First-principles data

Compound, Case, Theory, net magnetic moment μ [μB per atom]
FeCo₂B, "(010) slab, around 10 Å in thickness", hybrid DFT (HSE06), 1.5